Q: What does GGA-PBE give for Al2LaO6Y (space group I-42m, No. 121) (-1.2% uniaxial strain along [100])?
A: The average electron effective mass is 0.63 m₀.

Q: What does r2SCAN+rVV10 give for O2SnZn (space group P21/m, No. 11)?
A: The average electron effective mass is 0.38 m₀.

Task: estimate the r2SCAN+D3(BJ) result for orthorhombic SiP2 (space group Pbam) (+4.5% shear strain between [010] and [001]).
Answer: average electron effective mass 0.32 m₀

Q: What does GGA-PBE give for Pb2ZrTiO6 (space group I4/m) (+3% biaxial strain in the (001) plane, other dimensions held) (remark: doubtful: the result may have an error that comes from the set-up or the analysis)?
A: The average electron effective mass is 0.82 m₀.

Q: What does GGA-PBE give for AlGa2InO6 (space group Cm, No. 8)?
A: The average electron effective mass is 0.25 m₀.

Task: estimate the GGA-PBEsol result for CdNa2O6Se2 (space group R-3m, No. 166).
Answer: average electron effective mass 0.66 m₀

Q: What does mBJ give for Mg2O6SnZr (space group Fm-3m, No. 225)?
A: The average electron effective mass is 0.41 m₀.

Q: What does GGA-PBEsol give for cubic CaO3Ti?
A: The average electron effective mass is 0.53 m₀.

Q: What does r²SCAN give for Pb6S5Se (space group P-3m1, No. 164) (remark: doubtful)?
A: The average electron effective mass is 0.17 m₀.

Task: estimate the GLLB-SC result for Bi2GeS7Sb2 (space group P-3m1, No. 164).
Answer: average electron effective mass 0.27 m₀

Task: estimate the r²SCAN result for Pb3CdS4 (space group Pmmm).
Answer: average electron effective mass 0.30 m₀

Q: What does revPBE give for a freestanding sheet of ordered W0.5Mo0.5Se2 (+1.5% uniaxial strain along a shortest lattice vector)?
A: The average electron effective mass is 0.45 m₀.